First-principles data

At the SevenNet-l3i5 (machine-learned potential) level, Cs₂ZnCl₄F [P4/mmm] shows a formation energy of -1.60 eV/atom. According to r2SCAN, CsK₃Li₂Sb₂ [Pm] has a volume of 37.7 Å³/atom. According to r2SCAN+rVV10, Pt at the Ge position in hexagonal GST147 (substituted fraction x = 1/4) has a substitution energy of 0.33 eV. At the PBEsol level, a neutral Ca vacancy in CaLa₂Zn₃ [P4/mmm] (supercell of 24 atoms) shows a density of states within about 0.4 eV of the Fermi level of 0.841 states/eV per atom. At the r2SCAN+SOC level, Ca3Au2AgIn3 [P-62m] (remark: doubtful) shows a density of states within about 0.2 eV of the Fermi level of 0.462 states/eV per atom. According to HSE06, Lu at the In position in indium gallium zinc oxide [R3m] (substituted fraction x = 1/4) has a calculated widest gap near the Fermi level of 3.260 eV and a calculated gap between filled and empty levels of 3.260 eV. As measured, undoped InGaZnO4 (phase not stated) has a band gap of 3.4 eV. According to EAM (force field), PdAuAg₄ [C2/m] has a lowest optical phonon at the zone centre (negative if imaginary) of 84.10 cm⁻¹. At the HSE06 level, La₂Pt₈P [Cm] shows a density of states within about 0.4 eV of the Fermi level of 0.353 states/eV per atom.